Computed values

- (11-20)-oriented hexagonal Co-Pd compound CoPd surface [P-6m2], 4.0 Å thin film: HSE06 largest spin moment on one atom 2.497 μB